| formula | symmetry | theory | mean atomic volume [Å³ per atom] |
|---|---|---|---|
| Li2AgF4 | P21/c | DFT (r2SCAN) | 11 |